Ge4SSe2Te [Pm], sheet, 3 layers; r2SCAN+rVV10; energy of cleavage 0.49 J/m^2